HSE06 + SOC predicts that holes in InGaAlSb3 [Imm2] has a 900 K Seebeck coefficient when doped to 1e+18 carriers per cubic centimeter of 470 μV K⁻¹, a 900 K Seebeck coefficient when doped to 1e+19 carriers per cubic centimeter of 367 μV K⁻¹ and a 900 K Seebeck coefficient when doped to 1e+20 carriers per cubic centimeter of 188 μV K⁻¹.
HSE06 + SOC predicts that hole carriers in Ge₅Se₄S [C2/m] has a 300 K Seebeck coefficient when doped to 1e+18 carriers per cubic centimeter of 218 μV K⁻¹, a 300 K Seebeck coefficient when doped to 1e+19 carriers per cubic centimeter of 89 μV K⁻¹ and a 300 K Seebeck coefficient when doped to 1e+20 carriers per cubic centimeter of 38 μV K⁻¹.